First-principles data

| Compound | Case | Theory | Remark | Result |
|---|---|---|---|---|
| fluorinated (111) facet of bixbyite Y$_{2}$O$_{3}$ carrying 3.1 F per square nanometre | ligand transfer F* + Si(CH3)4 → CH3* + SiF(CH3)3, which hands CH3 to a top Y atom (originally bonded to 3 O and 3 F), 1.94 nm² cell | r²SCAN+rVV10 | the reagent may bind far more strongly at the surface's O | zero-point energy correction to the activation barrier, relative to the adsorbed state -0.05 eV; zero-point energy contribution to the adsorption energy prior to reaction 0.01 eV |
| Ru(10$\bar{1}$0) with a terrace O density of 1.1 per nm² | etch step *RuO2 + *O → RuO3(g) (the Ru is an adatom, and takes O from the terrace), 0.92 nm² cell | r²SCAN+rVV10 | its electronic state is in doubt; r2SCAN+rVV10's magnetism here may be an artefact; the saddle may be that of another motion | Ru-O separation at the saddle point (bond formed in the reaction) 3.01 Å; Ru–O separation at the saddle point (shortest of 3 bonds broken in the reaction) 1.84 Å; Ru–O separation at the saddle point (longest of 3 bonds broken in the reaction) 4.13 Å; lower bound on ν‡, the imaginary frequency at the saddle point 114 cm⁻¹ |
| gas-phase reaction Ru(acac)2(CO) + C6H5OH → RuH(OC6H5)(acac)2(CO) | second reactant: a molecular model of a phenolic hydroxyl; surface modeled: an oxidised carbon mask, or a resist; acac: acetylacetonate | PBE0-D3(BJ)//ωB97X-D3(BJ) | not checked against measurements; the saddle lies below the product | activation enthalpy at 298 K relative to the separated reactants on the singlet surface 114.2 kJ mol⁻¹ |
| aluminum nitride | Li$_{\mathrm{Al}}$-Li$_{\mathrm{Al}}$ complex, in its lowest form at each charge | HSE06 | the spin is unsure; not checked against measurements | lowest eigenvalue of the elastic dipole tensor in charge state -1, with the Fermi level at the VBM (positive for lattice expansion) 5.6 eV; elastic dipole tensor, middle principal component, q = -1, E$_{F}$ at VBM, positive if the defect expands the lattice 7.6 eV; P$_{max}$(q = -1, E$_{F}$ = E$_{VBM}$), largest eigenvalue of the elastic dipole tensor (positive = expansion) 23.3 eV |